Formula  Symmetry  Case  Theory  Remark  Result
tetragonal AlPtY2  P4/mmm  (110) slab, 12.5 Å thick film  DFT (PBEsol)  -  density of electronic states g(E) within roughly 0.2 eV on either side of the Fermi level 0.648 states/eV per atom
orthorhombic RhIrLa2Mg4  Amm2  (010) slab, 8.3 Å thick film  DFT (PBEsol)  -  density of electronic states g(E) within roughly 0.2 eV on either side of the Fermi level 0.726 states/eV per atom
trigonal AlNbZrC  P-3m1  -  MVS  -  density of electronic states g(E) within roughly 0.2 eV on either side of the Fermi level 0.322 states/eV per atom
SrAu2AgZn2  P-3m1  (10-10) surface, 11.6 Å film  DFT (PBEsol)  doubtful  density of electronic states g(E) within roughly 0.2 eV on either side of the Fermi level 0.407 states/eV per atom
orthorhombic Hg2Ba  Imma  (110) slab, 4.3 Å thick film  BEEF-vdW  doubtful  density of electronic states g(E) within roughly 0.2 eV on either side of the Fermi level 0.665 states/eV per atom
Ca3PdCu  P21/m  (010) surface, 6.3 Å film  GAM  -  density of electronic states g(E) within roughly 0.2 eV on either side of the Fermi level 0.648 states/eV per atom
orthorhombic ordered Zr0.6Ti0.4N  Immm  -  HSE06 hybrid DFT  -  density of electronic states g(E) within roughly 0.2 eV on either side of the Fermi level 0.298 states/eV per atom
Ta10W  C2/m  (001) surface, 18.5 Å film  DFT (PBEsol)  -  density of electronic states g(E) within roughly 0.2 eV on either side of the Fermi level 1.240 states/eV per atom
orthorhombic Pd6Pt2V  Fmmm  (100) slab, 5.8 Å thick film  r²SCAN+SOC  -  density of electronic states g(E) within roughly 0.2 eV on either side of the Fermi level 0.960 states/eV per atom
hexagonal PbCuEr  P63mc  -  HSE06 hybrid DFT  -  density of electronic states g(E) within roughly 0.2 eV on either side of the Fermi level 0.117 states/eV per atom; near-E_F spin polarization 17.01 %; max. atomic spin moment m_s 3.029 μ_B
tetragonal CuNiRhTa  I-4m2  (100) slab, 3.8 Å thick film  r2SCAN meta-GGA  -  density of electronic states g(E) within roughly 0.2 eV on either side of the Fermi level 0.885 states/eV per atom
rhombohedral AlZn4  R-3m  -  HSE06 hybrid DFT  -  density of electronic states g(E) within roughly 0.2 eV on either side of the Fermi level 0.254 states/eV per atom
monoclinic Ni3Sb2As2  P21/c  (010) slab, 9.5 Å thick film  r2SCAN meta-GGA  -  density of electronic states g(E) within roughly 0.2 eV on either side of the Fermi level 0.543 states/eV per atom
Ba2YS3  C2/m  (010) surface, 6.3 Å film  r2SCAN meta-GGA  -  density of electronic states g(E) within roughly 0.2 eV on either side of the Fermi level 0.358 states/eV per atom
monoclinic MoV2Nb8  C2/m  (110) slab, 8.7 Å thick film  DFT (PBEsol)  -  density of electronic states g(E) within roughly 0.2 eV on either side of the Fermi level 1.239 states/eV per atom
Bi2AuY  -  (101) slab, ~8 Å thick ({112} of the parent tetragonal lattice)  HSE06 hybrid DFT  -  density of electronic states g(E) within roughly 0.2 eV on either side of the Fermi level 0.365 states/eV per atom